Computed values

HSE06 with spin-orbit coupling where it matters, averaged at 300 K, over all directions gives Cd2OTe (space group I-42d) a HSE06 mean hole effective mass mh* of 1.53 mₑ.
DFT-r2SCAN predicts that Y3InN (space group Pm-3m) has a magnetic moment per atom of 0.0 μB per atom.
DD-RSH-CAM with spin-orbit coupling predicts that pyrite-type GeN2 (space group Pa-3) has a calculated VBM–CBM gap of 4.1 eV.
vdW-DF-cx predicts that RhZn6 intermetallic (space group Cmmm) has a mass density of 8.01 g/cm^3, an energy relative to competing phases of 52 meV/atom and a N(EF) of 0.35 per eV per atom.
r2SCAN+rVV10 predicts that Bi2Te2S (space group Pnma) has an enthalpy of formation of -0.3 eV per atom.
DFT-HSE06 predicts that HfOS (space group P213) has a smallest vertical energy difference, up to 5 eV, between the electron band and the next band near the conduction band edge in HSE06 of 0.04 eV.
r2SCAN+rVV10 predicts that Sc2GeTe4 (space group C2/m) has a lattice thermal conductivity along the a axis at 300 K from the Boltzmann transport equation with r2SCAN of 1.05 W/mK, a κL along b at 300 K (r2SCAN, phonon BTE) of 1.36 W/mK, a κph ∥ c (300 K, BTE, r2SCAN) of 1.10 W/mK, a phonon mean-free-path at a normalised accumulated thermal conductivity of 0.5 at 300 K (Peierls–Boltzmann equation, r²SCAN) of 11.6 nm, an isotropic average of the lattice thermal conductivity tensor at 300 K without isotopic disorder (phonon Boltzmann equation, r2SCAN meta-GGA) of 1.17 W/mK and a four-phonon scattering fraction for heat-carrying modes at 300 K from the Boltzmann transport equation with r2SCAN of 12.9 %.
r2SCAN+D4 gives Sb2S (space group P-3m1) an enthalpy of formation of -0.1 eV per atom.